DFT results

[mBEEF] CaLa2Zn6 (P6/mmm), +1.5% uniaxial strain along [0001]: density of states within about 0.2 eV of the Fermi level = 0.777 states/eV per atom
[SCAN] HfTiMoPd (P4mm), (001) biaxial strain, ε = +1.2%: density of states within about 0.2 eV of the Fermi level = 0.652 states/eV per atom, mean Fermi velocity = 3.866 10⁵ m/s, energy relative to the unstrained cell = 4.300 meV/atom, mean in-plane stress, positive in tension = 3.588 GPa
[HSE03] Co3Pd2Pt3 (P3m1): density of states within about 0.2 eV of the Fermi level = 0.588 states/eV per atom, spin polarisation near the Fermi level = -52.36 %, largest spin moment on one atom = 2.324 μB
[DFT-r2SCAN] NiAs-type ScTe, -2.4% [11-20] uniaxial strain, lateral dimensions fixed: density of states within about 0.2 eV of the Fermi level = 0.751 states/eV per atom, energy relative to the unstrained cell = 4.721 meV/atom, uniaxial stress, positive in tension = -2.523 GPa
[DFT-r2SCAN] AlB4Sb3As2 (R3m), +2.25% [11-20] uniaxial strain, lateral dimensions fixed: density of states within about 0.2 eV of the Fermi level = 0.249 states/eV per atom
[r2SCAN+SOC] Cr3Ge (Fm-3m), -1% biaxial strain in the (111) plane: density of states within about 0.2 eV of the Fermi level = 0.650 states/eV per atom, largest spin moment on one atom = 2.201 μB, largest orbital moment on one atom, in size = 0.013 μB
[DFT-HSE06] Co2PtPd (P4/mmm), -1% [001] uniaxial strain: density of states within about 0.2 eV of the Fermi level = 0.450 states/eV per atom, spin polarisation near the Fermi level = -53.50 %, largest spin moment on one atom = 2.384 μB
[DFT-HSE06] Ti2MoGe2 (P4/mbm): density of states within about 0.2 eV of the Fermi level = 0.261 states/eV per atom, elastic constant C13 = 98.86 GPa, elastic constant C33 = 259.6 GPa, elastic constant C44 = 122.0 GPa